Relaxed structures from a DFT study of the aqueous equilibrium [Ce(H2O)8]³⁺ + C6H4NO2⁻ ⇌ [Ce(C6H4NO2)(H2O)7]²⁺ + H2O; ligand, in any protonation state: picolinate

They can include metastable forms and fragments. Learned potentials proposed many of the starting structures.

A dissolved species with 12 outer waters (6 C, 1 Ce, 44 H, 1 N and 22 O atoms, charge +2, doublet), relaxed in B3LYP-D4 in a continuum of water:
74
pbc="F F F"
Ce 0.223 0.229 -0.619
N 1.396 -2.154 2.542
C 0.985 -2.999 3.494
C 1.872 -3.779 4.241
C 3.238 -3.666 3.979
C 3.667 -2.784 2.984
C 2.713 -2.041 2.284
C 3.123 -1.066 1.193
O 2.208 -0.402 0.631
O 4.343 -0.969 0.911
H -0.094 -3.053 3.665
H 1.493 -4.455 5.009
H 3.963 -4.258 4.541
H 4.724 -2.668 2.748
O -0.643 2.578 0.249
O -0.15 0.089 1.974
O -2.392 0.131 -0.295
O -0.77 -1.172 -2.701
O 2.064 2.12 -1.049
O 1.979 -0.603 -2.329
O -0.747 1.54 -2.722
O 0.065 -2.241 -0.082
H 0.104 3.134 0.57
H -1.112 3.09 -0.453
H -1.023 0.017 2.424
H 0.352 -0.741 2.197
H -2.765 -0.659 0.161
H -2.689 0.876 0.275
H -1.619 -1.677 -2.723
H -0.093 -1.778 -3.034
H 2.949 1.687 -1.086
H 2.081 2.74 -0.284
H 2.872 -0.293 -2.06
H 1.872 -0.284 -3.259
H -0.028 2.053 -3.165
H -0.907 0.747 -3.265
H -0.795 -2.734 -0.172
H 0.385 -2.372 0.832
O -2.294 -3.514 -0.35
H -2.658 -3.195 -1.205
H -2.793 -3.003 0.325
O -2.204 3.625 -1.764
H -1.89 2.834 -2.259
H -3.114 3.418 -1.504
O 1.687 3.653 1.177
H 1.708 3.095 2.001
H 1.924 4.556 1.436
O 1.46 2.873 -3.565
H 1.782 2.768 -2.633
H 1.503 3.816 -3.779
O -2.96 2.146 1.572
H -2.081 2.482 1.271
H -3.585 2.88 1.478
O 1.548 1.877 3.195
H 1.129 2.198 4.007
H 0.894 1.25 2.796
O 4.305 0.558 -1.312
H 4.447 0.02 -0.485
H 5.174 0.705 -1.712
O -3.601 -1.785 1.354
H -3.333 -1.232 2.128
H -4.568 -1.731 1.31
O 1.835 0.462 -4.86
H 1.722 1.389 -4.55
H 1.018 0.259 -5.341
O -4.083 0.188 -2.469
H -3.698 0.724 -3.179
H -3.452 0.276 -1.714
O -3.222 -2.385 -2.738
H -3.497 -2.835 -3.551
H -3.679 -1.506 -2.733
O -2.636 -0.001 3.162
H -2.743 0.086 4.121
H -2.889 0.867 2.765
